{"formula": "α-cristobalite SiO2(101) surface with 2.4 trimethylsiloxy and 2.4 OH groups per nm²", "case": "band of the antisymmetric Si-C stretch of CH3 bonded to Si (mixed with the rock of CH3 bonded to Si; motion of the slab's own bonds; one mode per cell) at the reacting site before the step O-H* + HfCl4 → O-HfCl3* + HCl, cell area 1.6 nm²", "xc": "DFT-PBEsol", "remark": "not checked against measurements; one of several forms of this termination; less sure, as it couples to atoms that were held", "infrared intensity (per cell, field normal to the surface) [km/mol]": 0.0}
{"formula": "Ge4SeS3", "sg": "P-1", "case": "F_S defect, atomically ordered alloy, substitution at the 2i Wyckoff site, 3 neighbouring Ge atoms, average site–Ge distance 2.44 Å", "xc": "r2SCAN+rVV10 with HSE06 band edges", "remark": "this method missed its lab check", "transition level above valence band (+1/-1) [eV]": 0.91, "transition level below conduction band (+1/-1) [eV]": 0.71}